First-principles data

r2SCAN on HSE06 geometries gives an Al atom occupying a Zr lattice site neighboring a N atom occupying an O lattice site in ordered Hf<sub>0.5</sub>Zr<sub>0.5</sub>O<sub>2</sub> (Pc) (polar orthorhombic phase, Hf and Zr in alternate (001) planes, charge -1, spin 1/2, on the O site with 1 Hf and 2 Zr at a mean 2.11 Å, about C1 symmetry, nucleus: Zr with 6 O at 2.02 to 2.35 Å and 1 N at 2.25 Å, 2.25 Å from the atom with the most spin) a quadrupole coupling eQVzz/h of ⁹¹Zr of 25.7 MHz and a net spin on the atom (in its Voronoi cell) of -0.010 electrons.